Task: estimate the HSE06 result for the C-vacancy pair (C_Si–V_Si) in 4H-CSi in P6₃mc (4H polytype, charge -2, spin 1, on the hexagonal site of Si and the quasi-cubic site of Si, about C1 symmetry, nucleus: C with 1 C at 1.57 Å and 2 Si at 1.89 Å, with the most spin).
Answer: ¹³C Fermi contact term a 62.4 MHz, ¹³C anisotropic hyperfine parameter b (A∥ = a + 2b) 32.3 MHz, N↑ − N↓ in the atom's Voronoi cell 0.720 electrons, s-orbital spin population in the atom's PAW sphere 0.030 electrons and integrated p spin density inside the atomic PAW sphere 0.366 electrons